Simulation summary

Al2Cu [#164] by DFT-LDA => density of states within about 0.2 eV of the Fermi level 0.226 states/eV per atom, mean Fermi velocity 10.64 10⁵ m/s
AgAu2Sn [#63] by LDA (VWN) => density of states within about 0.2 eV of the Fermi level 0.302 states/eV per atom
AgInLi2 [#216] by GGA-PBEsol => density of states within about 0.2 eV of the Fermi level 0.319 states/eV per atom, mean Fermi velocity 10.39 10⁵ m/s
rock salt CTa (001) surface, film 6.7 angstroms in thickness by r²SCAN => density of states within about 0.2 eV of the Fermi level 0.305 states/eV per atom
CoCuNb2Sn2 (11-20) surface [#156], film 8.7 angstroms in thickness by GGA-PBE => density of states within about 0.2 eV of the Fermi level 0.788 states/eV per atom
AgInTe2 (11-20) surface [#166], film 8.4 angstroms in thickness by r²SCAN => density of states within about 0.2 eV of the Fermi level 0.243 states/eV per atom
B33 NiZr (010) surface, film 5.0 angstroms in thickness by GGA-PBE => density of states within about 0.2 eV of the Fermi level 1.003 states/eV per atom
FeMoPt2 (110) surface [#123], film 7.7 angstroms in thickness by GGA-PBEsol => density of states within about 0.2 eV of the Fermi level 0.882 states/eV per atom, largest spin moment on one atom 3.011 μB
B2 IrY [#221] by DFT-LDA (remark: doubtful) => density of states within about 0.2 eV of the Fermi level 0.253 states/eV per atom, mean Fermi velocity 2.306 10⁵ m/s
MoW5 [#65] by GGA-PBE => density of states within about 0.2 eV of the Fermi level 0.496 states/eV per atom
MnP-type NiSi (100) surface [#62], film 15.3 angstroms in thickness by DFT-LDA => density of states within about 0.2 eV of the Fermi level 0.401 states/eV per atom
Zr2S2SeTe [Pm], sheet, 2 layers by PBE+D3(BJ) (remark: doubtful) => density of states within about 0.2 eV of the Fermi level 0.126 states/eV per atom
B1 GdN (110) surface, film 10.4 angstroms in thickness by GGA-PBEsol (remark: doubtful) => density of states within about 0.2 eV of the Fermi level 0.039 states/eV per atom, spin polarisation near the Fermi level 96.85 %
H2La, film with its surfaces parallel to the (111) planes, ca. 10 Å thick, outermost hydrogen exchanged for iodine by GGA-PBEsol => density of states within about 0.2 eV of the Fermi level 0.294 states/eV per atom
NbS2 [#194], isolated sheet, layer count 2 by DFT-LDA => density of states within about 0.2 eV of the Fermi level 0.828 states/eV per atom
CHfN2Ti2 (010) surface [#44], film 6.5 angstroms in thickness by GGA-PBEsol => density of states within about 0.2 eV of the Fermi level 0.349 states/eV per atom
O4TiW (100) surface [#119], film 7.9 angstroms in thickness by GGA-PBE => density of states within about 0.2 eV of the Fermi level 0.145 states/eV per atom
NiPtSi2 (100) surface [#31], film 5.3 angstroms in thickness by GGA-PBEsol => density of states within about 0.2 eV of the Fermi level 0.466 states/eV per atom
MoO4Si (100) surface [#65], film 12.7 angstroms in thickness by GGA-PBE => density of states within about 0.2 eV of the Fermi level 0.187 states/eV per atom
Ni2RuSi6 (110) surface [#71], film 6.3 angstroms in thickness by RPBE => density of states within about 0.2 eV of the Fermi level 0.336 states/eV per atom
N3NbTi2 (001) surface [#139], film 6.4 angstroms in thickness by GGA-PBE => density of states within about 0.2 eV of the Fermi level 0.352 states/eV per atom
Si2CGe [R3m], (11-20) surface, 6.7 Å film by r²SCAN => density of states within about 0.2 eV of the Fermi level 0.256 states/eV per atom
NiPtS2 [#160] by LDA (VWN) => density of states within about 0.2 eV of the Fermi level 0.590 states/eV per atom, mean Fermi velocity 4.792 10⁵ m/s
Ge2PdPt (100) surface [#31], film 7.3 angstroms in thickness by GGA-PBE => density of states within about 0.2 eV of the Fermi level 0.431 states/eV per atom
VS2 [P-3m1] by r²SCAN => density of states within about 0.2 eV of the Fermi level 0.674 states/eV per atom, mean Fermi velocity 3.428 10⁵ m/s
CoIn2Ni [#123] by r²SCAN => density of states within about 0.2 eV of the Fermi level 0.424 states/eV per atom, mean Fermi velocity 6.119 10⁵ m/s, spin polarisation near the Fermi level -19.93 %, largest spin moment on one atom 1.196 μB
HfTiN2 [P4/mmm], (110) surface, 8.8 Å film by GGA-PBE => density of states within about 0.2 eV of the Fermi level 0.454 states/eV per atom
ordered Ta0.5Nb0.5C (11-20) surface [#187], film 4.5 angstroms in thickness by PW91 => density of states within about 0.2 eV of the Fermi level 0.640 states/eV per atom
AsCuSiZr [#129] by DFT-LDA => density of states within about 0.2 eV of the Fermi level 0.185 states/eV per atom
BCo3 (001) surface [#62], film 6.5 angstroms in thickness by GGA-PBEsol => density of states within about 0.2 eV of the Fermi level 1.153 states/eV per atom, spin polarisation near the Fermi level -57.93 %, largest spin moment on one atom 1.526 μB
Al2RhRu, film with its surfaces parallel to the (110) planes, ca. 10 Å thick, outermost aluminum exchanged for silicon by vdW-DF-cx => density of states within about 0.2 eV of the Fermi level 0.446 states/eV per atom
Al, (110) film, about 10 Å thick, with Ni for the outermost Al by GGA-PBE => density of states within about 0.2 eV of the Fermi level 0.497 states/eV per atom